{"formula": "MgHg2Zn2S5", "sg": "Imm2", "xc": "DD-RSH-CAM", "computed electronic band gap [eV]": 2.16}
{"formula": "Au2In2TeSe3", "sg": "C2", "xc": "r2SCAN", "ρ [g/cm³]": 7.111, "nearest-neighbor distance averaged over all atoms [Å]": 2.536, "unit-cell edge length a [Å]": 13.06, "unit-cell edge length b [Å]": 6.251, "c-axis lattice parameter [Å]": 6.359, "β (conventional cell) [deg]": 117.3}